compound, space group, functional, remark, mixing enthalpy with respect to I4/mmm Cu₂Bi₂HfO₄Se₂ and I4/mmm Cu₂Bi₂HfO₄S₂ [meV/atom]
Cu₂Bi₂HfO₄SeS, No. 63, SevenNet-l3i5 (machine-learned potential), doubtful: the cell and its end members may not have kept one structure, 0.808